Computed values

With hybrid DFT (HSE06), we obtain for the Ti_Hf defect in HfO₂ in #29 (charge -2, spin 1, about C1 symmetry, nucleus: Hf with 7 O at 2.06 to 2.22 Å, 3.45 Å from the atom with the most spin) (remark: hardly checked against measurements for such a metal; the electron may be partly the host's own; the isotropic part lacks core polarization) an isotropic component of the ¹⁷⁷Hf hyperfine tensor of 3.81 MHz and a ¹⁷⁷Hf anisotropic hyperfine parameter b (A∥ = a + 2b) of -0.14 MHz.